First-principles data

At the DFT-r2SCAN level, MnNiP₂ [Pmc2₁] shows a mean Bader basin volume (Mn) of 9.3 Å³, a mean Bader basin volume (Ni) of 9.9 Å³ and a mean Bader basin volume (P) of 14.6 Å³.

At the DFT-r2SCAN level, CuZn7 [Fm-3m] shows a mean Bader basin volume (Cu) of 13.6 Å³ and a mean Bader basin volume (Zn) of 13.7 Å³.

According to DFT-r2SCAN, Sr₃Cu₄Au₂ [C2/m] has a mean Bader basin volume (Sr) of 19.4 Å³, a mean Bader basin volume (Cu) of 21.9 Å³ and a mean Bader basin volume (Au) of 31.4 Å³.

At the DFT-r2SCAN level, Pt [I4/mmm] shows a mean Bader basin volume (Pt) of 16.3 Å³.

According to DFT-r2SCAN, La₈Ga₂Ti₂O₁₉ [Pm] has a mean Bader basin volume (La) of 19.0 Å³, a mean Bader basin volume (Ga) of 11.3 Å³, a mean Bader basin volume (Ti) of 7.8 Å³ and a mean Bader basin volume (O) of 16.0 Å³.

At the DFT-r2SCAN level, Fe3Rh2Ir3 [Pmmm] shows a mean Bader basin volume (Fe) of 9.6 Å³, a mean Bader basin volume (Rh) of 14.5 Å³ and a mean Bader basin volume (Ir) of 16.5 Å³.

At the r2SCAN+U level, Li3Fe2RhO6 [C2/m] shows a mean Bader basin volume (Li) of 3.0 Å³, a mean Bader basin volume (Fe) of 7.4 Å³, a mean Bader basin volume (Rh) of 11.6 Å³ and a mean Bader basin volume (O) of 12.4 Å³.

According to DFT-r2SCAN, SrCo₆As₄ [P-6m2] has a mean Bader basin volume (Sr) of 15.2 Å³, a mean Bader basin volume (Co) of 11.6 Å³ and a mean Bader basin volume (As) of 17.0 Å³.

At the DFT-r2SCAN level, ZrCoZn₃ [P2₁/m] shows a mean Bader basin volume (Zr) of 15.2 Å³, a mean Bader basin volume (Co) of 14.2 Å³ and a mean Bader basin volume (Zn) of 15.5 Å³.

At the r2SCAN+rVV10 level, C₁₇H₁₉ClO [P-1] shows a mean Bader basin volume (C) of 10.0 Å³, a mean Bader basin volume (H) of 6.3 Å³, a mean Bader basin volume (O) of 15.5 Å³ and a mean Bader basin volume (Cl) of 32.2 Å³.

At the r2SCAN+rVV10 level, Rb₂InP [Amm2] shows a mean Bader basin volume (Rb) of 32.4 Å³, a mean Bader basin volume (In) of 41.1 Å³ and a mean Bader basin volume (P) of 42.1 Å³.

According to DFT-r2SCAN, ordered Hf₀.₅Ti₁.₅Pd [P4mm] has a mean Bader basin volume (Hf) of 18.6 Å³, a mean Bader basin volume (Ti) of 12.6 Å³ and a mean Bader basin volume (Pd) of 21.7 Å³.

According to r2SCAN+rVV10, C2H6Br2S [P21/c] has a mean Bader basin volume (C) of 10.9 Å³, a mean Bader basin volume (H) of 6.0 Å³, a mean Bader basin volume (S) of 20.9 Å³ and a mean Bader basin volume (Br) of 35.4 Å³.

At the DFT-r2SCAN level, Ho₂NiAs₂ [P6₃/mmc] shows a mean Bader basin volume (Ho) of 16.0 Å³, a mean Bader basin volume (Ni) of 15.0 Å³ and a mean Bader basin volume (As) of 27.0 Å³.

At the r2SCAN+U level, Tl2FeTiO6 [R3] shows a mean Bader basin volume (Tl) of 16.8 Å³, a mean Bader basin volume (Fe) of 7.7 Å³, a mean Bader basin volume (Ti) of 7.0 Å³ and a mean Bader basin volume (O) of 11.9 Å³.

At the r2SCAN+U level, FeSn2F11 [Ibam] shows a mean Bader basin volume (Fe) of 7.7 Å³, a mean Bader basin volume (Sn) of 9.2 Å³ and a mean Bader basin volume (F) of 13.7 Å³.